Simulation summary

With r2SCAN, we obtain for CoIrV (P6₃/mmc) (biaxially strained by +1.5% in the (0001) plane, cell otherwise fixed) an average nearest-neighbor distance ⟨d_NN⟩ of 2.448 Å, a shortest bond length from V to its first coordination sphere of 2.367 Å and a maximum first-shell bond length around vanadium of 2.703 Å.

With PBEsol, we obtain for CdAg₂Ce (Fm3̄m) (using the CeAg₂In cell parameters) an average nearest-neighbor distance ⟨d_NN⟩ of 3.030 Å and a mean bond length between the Cd site and its 8 nearest neighbours of 3.030 Å.

Calculations on CuRbTe (P6₃/mmc) (using the KCuTe cell parameters) with r2SCAN yield an average nearest-neighbor distance ⟨d_NN⟩ of 2.907 Å and a mean bond length between the Rb site and its 12 nearest neighbours of 3.592 Å.

Calculations on Ga₂Pt₂CaSr (P3̄m1) (using the SrYPt₂Ga₂ cell parameters) with r2SCAN yield an average nearest-neighbor distance ⟨d_NN⟩ of 2.766 Å and a mean bond length between the Ca site and its 12 nearest neighbours of 3.086 Å.